HISS+SOC predicts that CoIrTa(10-10) in No. 194 (3.7 Å thick layer) has a DOS near E_F (about ±0.2 eV) of 0.540 states/eV per atom.
vdW-DF-C09 gives ZnNiCoTi in No. 119 a DOS near E_F (about ±0.2 eV) of 0.518 states/eV per atom and a mean magnitude of the group velocity on the Fermi surface of 3.547 10⁵ m/s.
DFT (PBEsol) gives PdMoTiHf(1 1 0) in No. 99 (6.8 Å thick layer) a DOS near E_F (about ±0.2 eV) of 1.124 states/eV per atom.
r2SCAN meta-GGA gives Ag4Pd5Pt(1 1 0) in No. 123 (5.9 Å thick layer) a DOS near E_F (about ±0.2 eV) of 0.854 states/eV per atom.